orthorhombic O3PbTl2 (Cmcm)
functional: DFT-PBEsol
lowest optical phonon frequency at Γ (imaginary shown as negative): -67.55 cm-1

HfZrO4 (Pc), +0.8% biaxial strain in the (001) plane
functional: DFT-r2SCAN
V/N: 11.3 Å³ per atom

cubic AuCl6K2Sc (Fm-3m)
functional: LAK
electron effective mass m*: 0.52 m_0

NiAs-type MnSe
functional: DFT-PBE
a-axis length: 3.788 Å
c-axis length: 6.173 Å
density: 5.797 g/cc
mean nearest-neighbour distance: 2.677 Å
distance from selenium to the closest atom in its first coordination shell: 2.677 Å
longest Se–neighbour distance in the first coordination sphere: 2.677 Å
experimental value: a = 3.87, c = 6.3 Å (NiAs type, powder, 4.2 K, neutron diffraction); MnSe (cubic, Fm-3m): density 5.35 g/cm³

rhombohedral AgAl2LiPd4 (R-3m)
functional: DFT-PBE
remark: doubtful: it includes the strain energy of another functional's geometry
formation enthalpy: -0.64 eV atom⁻¹

Mg2SSe6Si, ultrathin sheet, isotropic in-plane strain of -0.75%
functional: DFT-PBE
remark: doubtful: the cells may differ in a second way, such as a distortion that only some of them made, so their differences needn't come from the stated change
ionization potential: 5.91 eV

tetragonal AgCuGa2Se4 (I-4), at 1.5 GPa
functional: DFT-HSE06
computed band gap E_g: 1.33 eV

tetragonal O5SnW (I4mm)
functional: DFT-PBEsol
V/N: 18.7 Å³ per atom